BiAgSrS₃ (space group P2₁/m)
functional: r²SCAN
remark: doubtful
hole effective mass mh* harmonically averaged over directions: 1.345 m₀

Au₃Mg (space group Pmmn)
functional: PET-OMat-S (machine-learned potential)
ΔEf: -0.4 eV atom⁻¹

ordered Ga₂Se₂Te₀.₅S₀.₅ (space group Imm2), 1 + 1 superlattice
functional: r²SCAN
volume per atom: 28 Å³ per atom

Ru₄Cu (space group C2/m)
functional: PET-OMAD-S (machine-learned potential)
volume per atom: 13 Å³ per atom

Al₂ZnCu₄Mn (space group P4/mmm)
functional: PET-OMat-S (machine-learned potential)
volume per atom: 13 Å³ per atom

Mn2CoRhZn4 (space group P4/mmm), 2 + 2 superlattice
functional: PBEsol
net spin moment: 1.0 μ_B/atom

LiBS₂ (space group I-42d)
functional: LDA
bulk elastic modulus: 79 GPa

In₃Au₂ (space group P-3m1)
functional: r²SCAN
calculated density: 10.52 g/cc
mean NN distance: 2.814 Å
lattice parameter along the a axis: 4.573 Å
unit cell dimension c: 6.436 Å
average distance between Au and its 11 nearest neighbours: 3.171 Å

ordered Si₀.₅Ge₀.₅S₂ (space group P2₁)
functional: r2SCAN+D3(BJ)
ΔEf: -0.7 eV atom⁻¹

α-PtO2 (space group P-3m1)
functional: r2SCAN+rVV10
ΔEf: -0.6 eV atom⁻¹
experimental value: PtO2 (phase not stated): formation enthalpy -134 kJ/mol, or -0.464 eV/atom (298 K)

InHfSc₂ (space group P4/mmm)
functional: RPA@r2SCAN
ΔEf: -0.2 eV atom⁻¹

ordered Al₀.₅In₀.₅B₂ (space group Pmmm), 1 + 1 superlattice
functional: PBEsol
D(E) averaged from about 0.4 eV below to about 0.4 eV above EF: 0.159 states/eV per atom